Relaxed structures from a DFT study of interstitial Na at the Si core of the 30° Shockley partial in SiC (F-43m)

They can include metastable forms and reference structures, such as a clean host or a free molecule. Learned potentials proposed many of the starting structures, and made any amorphous part.

The defect in the dipole's cell (C288NaSi288, charge +1), relaxed in r2SCAN:
577
Lattice="16.4965 -15.1155 0.7512 15.6266 15.1155 -0.6638 0 0 12.3218" pbc="T T T"
C 9.61 7.226 -0.274
Si 20.338 5.35 -0.17
C 20.321 7.226 -0.172
Si 11.408 7.845 -0.187
Si 22.091 7.864 -0.227
C 11.428 9.743 -0.162
Si 13.271 2.823 -0.094
C 13.223 4.709 -0.144
C 18.572 4.714 -0.127
Si 15.003 5.336 -0.123
C 14.988 7.223 -0.131
Si 16.768 7.85 -0.128
C 16.773 9.736 -0.101
Si 13.226 10.366 -0.102
Si 18.55 10.363 -0.121
C 18.571 12.248 -0.068
Si 11.666 0.299 0.039
C 13.275 12.261 -0.027
Si 15.078 12.898 -0.012
C 9.974 -0.363 0.114
Si 9.987 -2.252 0.229
Si 20.617 -2.192 0.174
C 22.517 -5.337 0.312
C 24.325 -2.787 0.337
Si 8.252 -4.813 0.367
Si 24.315 -4.7 0.386
C 8.273 -2.994 0.361
C 6.462 -5.39 0.455
Si 4.708 -2.233 0.549
Si 26.242 -2.256 0.733
C 4.737 -0.337 0.66
Si 3.051 0.319 0.747
C 31.689 -0.322 0.85
Si 29.941 0.32 0.91
C 3.238 2.211 0.916
C 26.369 -0.284 1.047
Si 5.06 2.82 0.975
C 5.099 4.713 1.058
Si 26.535 2.908 1.15
C 26.549 4.773 1.175
Si 6.905 5.316 1.189
Si 8.711 7.864 1.242
C 7.369 -0.501 1.26
C 8.785 2.145 1.316
C 24.761 2.364 1.269
C 10.526 4.699 1.327
Si 22.993 5.394 1.286
C 22.983 7.258 1.295
Si 10.565 2.807 1.382
Si 21.268 2.852 1.396
C 15.903 4.71 1.424
C 21.236 4.731 1.361
Si 12.315 5.329 1.38
Si 17.676 5.34 1.413
C 12.306 7.221 1.367
C 17.658 7.223 1.407
Si 14.095 7.848 1.407
Si 19.432 7.852 1.379
C 14.109 9.739 1.437
C 19.431 9.732 1.401
C 23.135 -0.289 1.471
Si 19.594 0.322 1.543
C 14.179 2.194 1.469
C 19.516 2.205 1.458
Si 15.949 2.825 1.468
Si 15.896 10.368 1.451
C 15.938 12.259 1.515
Si 17.726 12.895 1.5
C 12.523 -0.325 1.617
C 17.843 -0.318 1.576
Si 9.001 0.269 1.57
Si 14.276 0.309 1.579
C 14.402 -12.901 1.699
Si 16.19 -12.27 1.676
C 16.232 -10.381 1.733
Si 18.02 -9.754 1.744
Si 16.218 -4.719 1.737
C 16.17 -2.834 1.685
Si 12.607 -2.209 1.705
Si 17.936 -2.203 1.679
Si 24.762 0.591 1.748
Si 12.695 -9.73 1.784
C 12.692 -7.853 1.799
C 18.032 -7.863 1.765
Si 14.466 -7.229 1.767
Si 19.82 -7.239 1.799
C 14.445 -5.346 1.752
C 19.812 -5.345 1.777
Si 10.887 -4.733 1.817
Si 21.598 -4.714 1.824
C 10.854 -2.852 1.78
C 21.56 -2.817 1.752
Si 7.359 -2.302 1.842
Si 23.34 -2.167 1.789
C 23.416 -7.887 1.917
Si 9.135 -7.243 1.898
C 9.124 -5.377 1.91
C 25.226 -5.336 1.966
Si 5.576 -4.761 2.01
C 5.59 -2.89 2.039
Si 27.041 -4.758 2.131
Si 5.799 0.274 2.115
C 27.108 -2.866 2.244
Si 28.917 -2.221 2.286
C 2.194 -0.326 2.281
Si 0.451 0.316 2.334
C 29.058 -0.326 2.439
C 5.989 2.154 2.506
Si 27.341 0.331 2.555
C 27.387 2.231 2.662
Si 25.663 5.395 2.736
Si 7.817 2.743 2.78
Si 23.887 2.971 2.837
C 7.814 4.663 2.765
C 23.876 4.813 2.819
Si 9.608 5.315 2.841
C 9.611 7.223 2.808
C 22.167 2.23 2.935
C 13.22 4.705 2.937
Si 20.34 5.354 2.909
C 14.988 7.222 2.949
C 20.323 7.232 2.907
Si 11.409 7.841 2.898
Si 22.093 7.873 2.851
C 11.43 9.735 2.927
Si 22.229 0.34 3.027
C 11.482 2.183 2.964
C 16.854 2.198 3.018
Si 13.264 2.817 2.988
Si 18.614 2.834 2.992
C 18.573 4.717 2.951
Si 15.002 5.334 2.957
Si 16.77 7.851 2.953
C 16.779 9.74 2.98
Si 13.226 10.363 2.984
Si 18.56 10.368 2.959
C 18.603 12.259 3.011
C 15.189 -0.32 3.123
C 20.493 -0.307 3.104
Si 11.582 0.301 3.131
Si 16.94 0.313 3.102
C 13.276 12.257 3.064
Si 15.072 12.896 3.075
C 17.062 -12.903 3.205
Si 18.859 -12.274 3.215
C 13.509 -2.84 3.243
C 18.854 -2.83 3.242
Si 15.268 -2.205 3.212
C 9.789 -0.343 3.215
Si 13.539 -12.258 3.263
C 13.57 -10.372 3.308
C 18.907 -10.383 3.285
Si 20.703 -9.763 3.339
Si 15.351 -9.746 3.284
C 15.356 -7.859 3.303
Si 17.137 -7.233 3.301
C 11.785 -5.355 3.342
C 17.121 -5.345 3.286
Si 13.551 -4.721 3.293
Si 18.901 -4.719 3.301
Si 9.943 -2.218 3.313
Si 20.627 -2.192 3.255
C 10.032 -7.86 3.412
C 20.723 -7.864 3.353
Si 11.803 -7.231 3.352
Si 22.517 -7.241 3.429
C 22.524 -5.327 3.393
C 24.34 -2.749 3.409
C 6.455 -5.371 3.534
Si 8.217 -4.732 3.454
Si 24.322 -4.684 3.466
C 8.179 -2.816 3.453
Si 4.77 -2.241 3.625
C 4.949 -0.348 3.716
Si 26.189 -2.188 3.758
Si 3.151 0.304 3.81
C 31.67 -0.324 3.94
Si 29.931 0.319 4.004
Si 24.781 0.541 4.037
C 3.262 2.199 3.99
Si 5.075 2.809 4.049
C 26.43 -0.316 4.078
C 5.105 4.709 4.131
Si 26.544 2.914 4.235
C 26.552 4.778 4.256
Si 6.907 5.316 4.265
Si 8.71 7.867 4.32
C 8.75 2.126 4.416
C 24.782 2.362 4.356
C 10.518 4.689 4.41
C 21.232 4.734 4.441
Si 22.987 5.406 4.373
C 12.306 7.215 4.449
C 22.98 7.266 4.376
C 14.181 2.194 4.546
C 19.509 2.208 4.536
Si 10.551 2.793 4.47
Si 15.949 2.826 4.546
Si 21.261 2.854 4.476
C 15.903 4.71 4.504
Si 12.312 5.323 4.463
Si 17.675 5.34 4.493
C 17.657 7.223 4.487
Si 14.095 7.845 4.488
Si 19.431 7.852 4.459
C 14.111 9.736 4.518
C 19.429 9.73 4.485
Si 15.898 10.367 4.531
C 23.19 -0.273 4.59
Si 14.279 0.309 4.639
Si 19.582 0.324 4.625
C 15.942 12.257 4.593
Si 17.729 12.896 4.574
C 12.53 -0.328 4.664
C 17.834 -0.317 4.657
C 14.402 -12.901 4.782
Si 16.187 -12.268 4.758
C 16.232 -10.379 4.815
Si 18.019 -9.75 4.825
C 18.033 -7.86 4.845
Si 14.467 -7.228 4.848
C 14.446 -5.345 4.835
Si 16.218 -4.718 4.818
C 10.854 -2.857 4.835
C 16.169 -2.833 4.767
C 21.574 -2.807 4.834
Si 12.607 -2.212 4.771
Si 17.935 -2.202 4.758
Si 8.928 0.261 4.822
Si 12.697 -9.728 4.865
C 12.693 -7.851 4.882
Si 19.821 -7.235 4.88
C 19.815 -5.34 4.858
Si 10.888 -4.735 4.883
Si 21.603 -4.706 4.904
Si 23.361 -2.143 4.866
C 23.417 -7.886 4.995
Si 9.134 -7.243 4.959
C 9.125 -5.379 4.956
C 25.223 -5.333 5.044
Si 5.573 -4.765 5.102
Si 7.337 -2.295 5.103
Si 27.03 -4.737 5.205
C 5.577 -2.899 5.152
C 27.07 -2.841 5.297
C 2.208 -0.324 5.327
Si 28.889 -2.213 5.363
Si 0.459 0.316 5.392
Si 5.722 0.291 5.369
C 29.02 -0.317 5.53
Si 27.274 0.338 5.62
C 5.957 2.178 5.604
C 7.341 -0.489 5.683
C 27.384 2.232 5.74
C 7.808 4.671 5.847
Si 25.655 5.398 5.814
Si 7.798 2.757 5.871
Si 23.884 2.935 5.89
C 23.874 4.797 5.89
Si 9.606 5.317 5.921
C 9.61 7.225 5.887
Si 22.089 7.868 5.933
C 11.499 2.184 6.043
C 22.155 2.233 6.006
C 13.224 4.707 6.018
C 18.57 4.716 6.032
Si 15.004 5.335 6.038
Si 20.336 5.353 5.989
C 14.989 7.221 6.031
C 20.32 7.229 5.988
Si 11.407 7.847 5.975
Si 16.768 7.849 6.034
C 11.427 9.744 5.999
Si 18.551 10.362 6.041
Si 22.236 0.351 6.083
C 16.849 2.197 6.099
Si 13.271 2.823 6.067
Si 18.61 2.834 6.072
C 16.774 9.735 6.061
Si 13.225 10.366 6.06
C 18.572 12.247 6.094
C 13.272 12.259 6.135
C 15.169 -0.32 6.204
C 20.49 -0.302 6.167
Si 11.666 0.299 6.199
Si 16.926 0.312 6.18
Si 15.074 12.897 6.151
C 17.066 -12.904 6.281
Si 13.535 -12.262 6.344
Si 18.864 -12.275 6.291
C 13.497 -2.836 6.324
C 18.852 -2.83 6.319
Si 15.259 -2.205 6.291
Si 20.623 -2.187 6.325
C 9.974 -0.363 6.275
C 13.569 -10.374 6.389
C 18.908 -10.384 6.36
Si 20.705 -9.768 6.415
Si 15.349 -9.747 6.365
C 15.356 -7.86 6.383
C 20.722 -7.869 6.432
Si 11.798 -7.227 6.432
Si 17.136 -7.234 6.382
C 11.776 -5.349 6.423
C 17.121 -5.346 6.366
Si 13.545 -4.719 6.374
Si 18.9 -4.719 6.379
Si 9.987 -2.251 6.39
C 10.022 -7.847 6.492
Si 22.516 -7.245 6.508
C 22.52 -5.333 6.474
Si 8.252 -4.812 6.528
Si 24.315 -4.688 6.544
C 8.273 -2.993 6.522
C 24.324 -2.762 6.483
C 6.462 -5.387 6.615
Si 4.709 -2.233 6.711
Si 26.152 -2.18 6.817
C 4.738 -0.337 6.822
Si 3.053 0.319 6.909
C 31.687 -0.322 7.014
C 26.31 -0.288 7.117
Si 29.936 0.318 7.069
C 3.239 2.21 7.078
Si 5.06 2.819 7.136
C 5.099 4.713 7.219
Si 26.526 2.904 7.298
C 26.544 4.771 7.332
Si 6.905 5.315 7.349
C 7.369 -0.501 7.421
C 24.748 2.367 7.4
Si 22.987 5.403 7.445
Si 8.71 7.864 7.399
C 8.785 2.145 7.477
Si 10.565 2.807 7.543
Si 21.258 2.857 7.547
C 10.526 4.699 7.488
C 21.231 4.736 7.52
Si 12.315 5.33 7.542
C 12.306 7.222 7.528
C 22.98 7.265 7.457
Si 19.432 7.853 7.54
C 23.077 -0.306 7.617
C 14.179 2.194 7.63
C 19.507 2.207 7.615
Si 15.948 2.825 7.629
C 15.903 4.709 7.586
Si 17.676 5.34 7.575
C 17.658 7.223 7.569
Si 14.095 7.848 7.568
C 14.109 9.739 7.598
C 19.431 9.732 7.562
Si 15.896 10.367 7.612
C 17.83 -0.319 7.732
Si 9.001 0.269 7.731
Si 14.276 0.309 7.739
Si 19.576 0.323 7.691
Si 24.72 0.542 7.665
C 15.938 12.258 7.676
Si 17.725 12.894 7.661
Si 16.189 -12.271 7.838
C 16.165 -2.835 7.843
Si 17.928 -2.204 7.833
C 12.523 -0.326 7.778
C 14.403 -12.903 7.861
C 16.232 -10.382 7.895
Si 18.019 -9.756 7.905
Si 12.692 -9.733 7.943
C 18.031 -7.865 7.926
Si 14.464 -7.23 7.927
C 14.444 -5.348 7.912
C 19.808 -5.348 7.938
Si 16.215 -4.72 7.896
C 10.854 -2.852 7.941
C 21.549 -2.822 7.912
Si 12.607 -2.21 7.865
Si 23.322 -2.159 7.916
C 12.69 -7.855 7.959
Si 19.818 -7.241 7.959
Si 10.887 -4.732 7.977
Si 21.593 -4.717 7.982
Si 7.36 -2.302 8.003
C 23.416 -7.888 8.077
Si 9.134 -7.241 8.059
C 9.123 -5.376 8.071
C 25.222 -5.338 8.12
Si 5.576 -4.761 8.172
C 5.591 -2.891 8.201
Si 27.028 -4.735 8.276
Si 5.8 0.274 8.277
C 27.065 -2.836 8.358
Si 28.889 -2.218 8.432
C 2.193 -0.326 8.442
Si 0.448 0.316 8.494
C 29.024 -0.322 8.588
Si 27.292 0.326 8.675
C 5.99 2.154 8.667
C 27.373 2.225 8.811
Si 7.817 2.743 8.941
C 7.814 4.662 8.926
Si 25.66 5.393 8.893
Si 23.875 2.971 8.967
C 23.872 4.813 8.971
Si 9.608 5.316 9.001
C 9.61 7.225 8.967
Si 22.093 7.873 9.015
Si 22.176 0.343 9.147
C 11.482 2.183 9.126
C 22.153 2.233 9.083
Si 13.265 2.817 9.149
C 13.22 4.705 9.099
C 18.573 4.716 9.114
Si 15.002 5.334 9.119
Si 20.339 5.354 9.071
C 14.989 7.222 9.11
C 20.323 7.233 9.069
Si 11.406 7.848 9.054
Si 16.77 7.851 9.114
C 11.423 9.748 9.077
C 16.779 9.74 9.141
Si 13.222 10.368 9.14
Si 18.56 10.368 9.121
C 16.853 2.197 9.18
Si 18.613 2.834 9.153
C 13.264 12.262 9.214
C 18.603 12.259 9.172
Si 15.065 12.897 9.23
C 15.187 -0.322 9.284
C 20.457 -0.312 9.253
Si 11.583 0.301 9.292
Si 16.937 0.312 9.262
C 17.061 -12.904 9.367
Si 13.53 -12.263 9.418
Si 18.858 -12.276 9.376
C 18.905 -10.385 9.446
Si 15.347 -9.749 9.444
C 17.115 -5.35 9.446
C 13.508 -2.841 9.404
C 18.835 -2.837 9.398
Si 15.266 -2.206 9.373
Si 20.594 -2.197 9.395
C 9.79 -0.343 9.376
C 13.565 -10.376 9.467
Si 20.702 -9.767 9.499
C 15.352 -7.862 9.463
C 20.72 -7.868 9.514
Si 11.802 -7.232 9.512
Si 17.133 -7.237 9.462
C 11.784 -5.357 9.502
Si 13.55 -4.723 9.454
Si 18.892 -4.725 9.459
C 24.321 -2.768 9.544
Si 9.943 -2.218 9.475
C 10.031 -7.862 9.572
Si 22.515 -7.248 9.588
C 22.518 -5.336 9.553
Si 8.217 -4.732 9.615
Si 24.317 -4.7 9.619
C 8.179 -2.816 9.615
C 6.455 -5.371 9.697
Si 4.77 -2.242 9.787
Si 26.177 -2.196 9.891
C 4.949 -0.348 9.877
Si 3.15 0.303 9.971
Si 24.742 0.591 9.954
C 31.657 -0.323 10.096
C 26.374 -0.302 10.225
Si 29.914 0.321 10.153
C 3.262 2.198 10.151
Si 5.074 2.808 10.21
C 5.104 4.707 10.292
Si 26.536 2.908 10.383
C 26.548 4.772 10.414
Si 6.907 5.314 10.426
C 24.769 2.353 10.486
Si 22.99 5.396 10.535
C 22.982 7.259 10.538
Si 8.71 7.864 10.48
C 8.751 2.126 10.577
Si 10.551 2.793 10.631
Si 21.261 2.854 10.633
C 10.518 4.691 10.571
C 21.233 4.732 10.602
Si 12.311 5.325 10.622
C 12.304 7.219 10.606
C 17.658 7.222 10.649
Si 14.094 7.847 10.647
Si 19.431 7.851 10.621
C 19.429 9.729 10.646
C 23.133 -0.273 10.662
C 14.182 2.194 10.708
C 19.51 2.205 10.699
Si 15.95 2.825 10.709
C 15.904 4.709 10.666
Si 17.676 5.34 10.655
C 14.108 9.739 10.676
Si 15.897 10.368 10.69
C 15.939 12.259 10.749
Si 17.727 12.896 10.732
C 12.531 -0.328 10.826
C 17.831 -0.319 10.822
Si 14.28 0.308 10.802
Si 19.576 0.322 10.786
C 14.393 -12.901 10.94
Si 16.182 -12.269 10.917
C 16.166 -2.836 10.928
Si 12.607 -2.213 10.933
Si 17.93 -2.204 10.92
Si 23.256 -2.211 10.934
C 16.228 -10.381 10.975
Si 18.015 -9.754 10.985
Si 12.694 -9.731 11.025
C 12.691 -7.854 11.042
C 18.028 -7.865 11.006
Si 14.465 -7.23 11.009
Si 19.815 -7.244 11.04
C 19.803 -5.352 11.018
C 14.444 -5.347 10.996
Si 10.888 -4.736 11.044
Si 16.215 -4.721 10.979
C 10.855 -2.858 10.997
C 21.516 -2.836 10.98
Si 8.928 0.261 10.983
Si 9.135 -7.246 11.121
C 9.125 -5.382 11.117
Si 21.586 -4.732 11.063
C 23.416 -7.889 11.156
C 25.221 -5.335 11.202
Si 5.573 -4.766 11.264
C 5.577 -2.9 11.313
Si 7.337 -2.295 11.264
Si 27.029 -4.741 11.361
C 27.072 -2.837 11.456
Si 28.894 -2.213 11.519
C 2.204 -0.323 11.485
Si 0.455 0.316 11.548
Si 5.722 0.291 11.53
C 29.013 -0.317 11.686
C 7.34 -0.489 11.844
Si 27.285 0.357 11.793
C 5.957 2.178 11.765
C 27.376 2.24 11.9
Na 24.772 -0.632 12
Si 7.798 2.757 12.032
C 7.808 4.671 12.008
Si 25.658 5.393 11.976
Si 23.893 2.908 12.056
C 23.882 4.777 12.052
Si 9.605 5.317 12.082
Si 22.227 0.36 12.236
C 11.499 2.184 12.204
C 22.158 2.231 12.167
Si 18.614 2.832 12.236
C 20.497 -0.309 12.332
Si 16.931 0.312 12.347
C 16.853 2.197 12.262
C 17.063 -12.904 12.44
C 15.172 -0.32 12.368
Si 13.533 -12.258 12.503
Si 18.862 -12.276 12.45
C 13.568 -10.373 12.55
C 18.907 -10.385 12.52
Si 15.349 -9.747 12.525
C 15.355 -7.861 12.544
Si 17.135 -7.235 12.543
C 17.119 -5.347 12.527
Si 13.545 -4.72 12.535
Si 18.897 -4.722 12.542
C 13.499 -2.836 12.486
C 18.85 -2.833 12.483
Si 15.261 -2.205 12.455
Si 20.704 -9.77 12.576
C 20.721 -7.871 12.593
Si 11.798 -7.229 12.593
C 11.776 -5.35 12.584
C 10.023 -7.852 12.654
Si 22.515 -7.249 12.669
